The reaction HfCl4 → HfCl3* + Cl* at a full inhibitor layer of isopropanol (bound by iPrOH + OH* → C3H7O* + H2O; 5.0 per nm²) on amorphous HfO2 with 6.7 OH per nm² (1.19 nm² cell) was studied in ωB97M-V//r2SCAN+rVV10 (remark: not checked against measurements; includes a rearrangement of the surface; one patch of a glass that a learned potential made; other bonds change too), where its reaction energy from the separated reactants to the adsorbed products equals -0.83 eV.